First-principles data

lithium metagermanate (space group Cmc2$_1$) was studied in PBEsol, where its lowest Γ-point phonon frequency excluding acoustic modes (imaginary reported as negative) equals 150.8 cm^-1, its mean electronic dielectric constant ε$_∞$ equals 3.062 and its zero-frequency electronic refractive index (directional average) equals 1.750. Measurements on it find a refractive index of 1.7 (at 589 nm). Within PET-OMat-S (machine-learned potential), Nb$_3$Co$_3$Ge$_2$Si (space group P-62m) is found to have a lowest Γ-point phonon frequency excluding acoustic modes (imaginary reported as negative) of 66.66 cm^-1.